First-principles data

At the LAK on r²SCAN geometries level, an H atom (neighbours Ga at 1.66 Å (which has 3 O), In at 1.98 Å (3 O); nearest O at 2.77 and 2.80 Å) at an O vacancy holding one H (charge 0; as H on metal; the missing O was bonded to 2 In and 1 Ga; nearest metals Ga at 1.8 Å, In at 2.0 Å, In at 3.0 Å, Zn at 3.1 Å and In at 3.8 Å) in underdense amorphous InGaZnO₄ of density 4.75 g/cm³ (remark: a learned potential made the glass; this form is never the stable one in HSE06) shows a net s spin on the atom (in its PAW sphere) of 0.002 electrons.